hexagonal RbMo3S3 [P6_3/m, no. 176] | r²SCAN | formation energy: -0.96 eV per atom
monoclinic ThB2P2O10 [P2/c, no. 13], spin-restricted | r²SCAN | formation energy: -2.80 eV per atom
triclinic LiCu3Be(BF4)F8 [P1, no. 1] | r2SCAN+rVV10 | formation energy: -2.52 eV per atom
orthorhombic HgTl3Bi [Cmmm, no. 65] | r2SCAN+rVV10 | formation energy: -0.02 eV per atom
monoclinic ordered Sb2Te1.5Se1.5 [Cm, no. 8] | rev-vdW-DF2 | formation energy: -0.20 eV per atom
CaBiO2Br [P21/m] | HSE | formation energy: -1.97 eV per atom
tetragonal ThPoTe3 [P4/nmm, no. 129] | rev-vdW-DF2 | formation energy: -0.73 eV per atom
monoclinic SbBO3 [P2_1, no. 4] | rev-vdW-DF2 | formation energy: -1.90 eV per atom